Calculated properties

A random atom in amorphous In-Ga-Zn oxide (In:Ga:Zn = 2:3:1) (defect-free) was studied in r2SCAN ΔSCF (remark: not checked against measurements; a learned potential made the glass), where its core-level In 3d binding-energy shift (relative to its element's mean in the defect-free film, mean over 16 sites) equals -0.09 eV, its core-level In 3d binding-energy shift (relative to its element's mean in the defect-free film, lowest of 16 sites) equals -0.64 eV, its core-level In 3d binding-energy shift (relative to its element's mean in the defect-free film, highest of 16 sites) equals 0.30 eV, its scatter (1σ) of the core-level In 3d binding-energy shift (over 16 sites) equals 0.24 eV, its core-level In 3d binding-energy shift (relative to its element's mean in the defect-free film, mean over the 4 sites where it's bonded to 5 O) equals -0.16 eV and its core-level In 3d binding-energy shift (relative to its element's mean in the defect-free film, mean over the 12 sites where it's bonded to 6 O) equals -0.07 eV.
Within r2SCAN ΔSCF, an In atom (neighbours O at 2.12, 2.14, 2.15 and 2.19 Å; H at 1.76 Å; nearest metal Ga at 3.15 Å; 1.76 Å from the defect) at interstitial H (charge -1; as H on metal; nearest metals In at 1.8 Å, Zn at 2.1 Å, Ga at 2.7 Å, Zn at 3.1 Å and Ga at 3.5 Å) in non-crystalline In–Ga–Zn oxide with [In]:[Ga]:[Zn] = 3:2:1 (remark: not checked against measurements; a learned potential made the glass; usually not the lowest form at this charge; without the cell's charged background, about 0.2 eV higher per unit of positive charge) is found to have a core-level In 3d binding-energy shift (relative to its element's mean in the defect-free film) of -0.32 eV.
An In atom (neighbours O at 2.06, 2.08 and 2.14 Å; H at 1.82 Å; nearest metal In at 3.33 Å; 1.82 Å from the defect) at an O vacancy holding two H (charge 0; as two H on metals; the missing O was bonded to 3 In; nearest metals In at 2.2 Å, In at 2.3 Å, In at 2.4 Å, In at 3.2 Å and In at 3.2 Å) in amorphous In2O3 was studied in r2SCAN ΔSCF (remark: not checked against measurements; a learned potential made the glass), where its core-level In 3d binding-energy shift (relative to its element's mean in the defect-free film) equals 0.19 eV.
An In atom (with a share of the trapped electrons; neighbours O at 2.11, 2.12 and 2.15 Å; nearest metal In at 2.75 Å; 1.8 Å from the defect) at an O vacancy (charge 0; the missing O was bonded to 4 In; nearest metals In at 1.8 Å, In at 2.1 Å, In at 2.3 Å, In at 2.7 Å and Ga at 3.7 Å) in amorphous indium-gallium oxide (2:1 In:Ga) was studied in r2SCAN ΔSCF (remark: not checked against measurements; a learned potential made the glass), where its core-level In 3d binding-energy shift (relative to its element's mean in the defect-free film) equals 0.00 eV.
Within r2SCAN ΔSCF, an In atom (neighbours O at 2.11, 2.15 and 2.26 Å; H at 1.84 and 1.87 Å; nearest metal In at 3.18 Å; 1.74 Å from the defect) at an O vacancy holding two H (charge 0; as two H on metals; the missing O was bonded to 3 In and 1 Zn; nearest metals In at 1.7 Å, Zn at 2.3 Å, In at 2.4 Å, In at 2.7 Å and In at 3.6 Å) in amorphous indium-zinc oxide (1:3 In:Zn) (remark: not checked against measurements; a learned potential made the glass) is found to have a core-level In 3d binding-energy shift (relative to its element's mean in the defect-free film) of 0.01 eV.
Within r2SCAN ΔSCF, an In atom (with a share of the trapped electrons; neighbours O at 2.11, 2.16, 2.27 and 2.48 Å; nearest metal In at 2.82 Å; 3.01 Å from the defect) at an O vacancy (charge 0; the missing O was bonded to 2 In, 1 Ga and 1 Zn; nearest metals Ga at 2.2 Å, Zn at 2.2 Å, In at 2.3 Å, In at 2.6 Å and In at 3.0 Å) in non-crystalline In–Ga–Zn oxide with [In]:[Ga]:[Zn] = 2:1:1 (remark: not checked against measurements; a learned potential made the glass; includes a lasting rearrangement of the glass) is found to have a core-level In 3d binding-energy shift (relative to its element's mean in the defect-free film) of -0.49 eV.
An In atom (with a share of the trapped electrons; neighbours O at 2.13, 2.19, 2.23 and 2.29 Å; nearest metal In at 3.00 Å; 3.57 Å from the defect) at interstitial H (charge -1; as a hydroxyl; nearest metals Zn at 2.3 Å, Zn at 2.4 Å, Ga at 2.7 Å, Zn at 2.9 Å and Ga at 3.0 Å) in amorphous In-Ga-Zn oxide (In:Ga:Zn = 2:1:3) was studied in r2SCAN ΔSCF (remark: not checked against measurements; a learned potential made the glass; it may ionize in a larger cell; metals trap two of the electrons, and in HSE06 such forms are almost never as stable as charge +1; without the cell's charged background, about 0.2 eV higher per unit of positive charge), where its core-level In 3d binding-energy shift (relative to its element's mean in the defect-free film) equals -0.59 eV.
Within r2SCAN ΔSCF, an In atom (neighbours O at 2.06, 2.06 and 2.17 Å; H at 1.85 and 1.94 Å; nearest metal In at 3.25 Å; 1.75 Å from the defect) at an O vacancy holding two H (charge 0; as two H on metals; the missing O was bonded to 3 In; nearest metals In at 1.8 Å, In at 2.3 Å, In at 2.4 Å, In at 3.1 Å and In at 3.3 Å) in amorphous indium-zinc oxide (5:1 In:Zn) (remark: not checked against measurements; a learned potential made the glass) is found to have a core-level In 3d binding-energy shift (relative to its element's mean in the defect-free film) of 0.10 eV.
An In atom (neighbours O at 2.07, 2.11, 2.18 and 2.21 Å; H at 1.98 Å; nearest metal In at 3.26 Å; 1.98 Å from the defect) at an O vacancy holding one H (charge -1; as H on metal; the missing O was bonded to 4 In; nearest metals In at 1.8 Å, In at 2.1 Å, In at 2.5 Å, In at 2.5 Å and Ga at 3.4 Å) in non-crystalline In–Ga–Zn oxide with [In]:[Ga]:[Zn] = 4:1:1 was studied in LAK ΔSCF on r2SCAN geometries (remark: not checked against measurements; a learned potential made the glass; it may ionize in a larger cell; metals trap two of the electrons, and in HSE06 such forms are almost never as stable as charge +1; without the cell's charged background, about 0.2 eV higher per unit of positive charge), where its core-level In 3d binding-energy shift (relative to its element's mean in the defect-free film) equals 0.23 eV.
An In atom (neighbours O at 2.04, 2.05, 2.14 and 2.31 Å; nearest metal Ga at 3.09 Å; 2.71 Å from the defect) at an O vacancy (charge +2; the missing O was bonded to 2 In and 1 Ga; nearest metals Ga at 2.1 Å, In at 2.5 Å, In at 2.7 Å, In at 3.1 Å and In at 3.2 Å) in amorphous indium-gallium oxide (3:1 In:Ga) was studied in LAK ΔSCF on r2SCAN geometries (remark: not checked against measurements; a learned potential made the glass; without the cell's charged background, about 0.2 eV higher per unit of positive charge), where its core-level In 3d binding-energy shift (relative to its element's mean in the defect-free film) equals 0.75 eV.
An In atom (neighbours O at 2.05, 2.08, 2.17 and 2.24 Å; H at 1.75 Å; nearest metal Ga at 3.14 Å; 1.75 Å from the defect) at an O vacancy with one H 3.4 Å away (charge -1; as H on metal; the missing O was bonded to 3 In and 1 Ga; the metals nearest to the vacant site are In at 1.5 Å, In at 2.0 Å, Ga at 2.2 Å, In at 3.3 Å and Ga at 3.6 Å) in amorphous In-Ga oxide (In:Ga = 1:1) was studied in HSE06 ΔSCF on r2SCAN geometries (remark: not checked against measurements; a learned potential made the glass; metals trap two of the electrons, and in HSE06 such forms are almost never as stable as charge +1; without the cell's charged background, about 0.2 eV higher per unit of positive charge), where its core-level In 3d binding-energy shift (relative to its element's mean in the defect-free film) equals -0.25 eV.
An In atom (with a share of the trapped electrons; neighbours O at 2.10, 2.12, 2.18 and 2.34 Å; nearest metal In at 2.93 Å; 1.58 Å from the defect) at an O vacancy with one H 4.2 Å away (charge -1; as H on metal; the missing O was bonded to 2 In, 1 Ga and 1 Zn; the metals nearest to the vacant site are In at 1.6 Å, In at 2.0 Å, Zn at 2.2 Å, Ga at 3.3 Å and Ga at 3.4 Å) in InGaZnO4 with an amorphous structure was studied in LAK ΔSCF on r2SCAN geometries (remark: not checked against measurements; a learned potential made the glass; metals trap two of the electrons, and in HSE06 such forms are almost never as stable as charge +1; without the cell's charged background, about 0.2 eV higher per unit of positive charge), where its core-level In 3d binding-energy shift (relative to its element's mean in the defect-free film) equals -0.49 eV.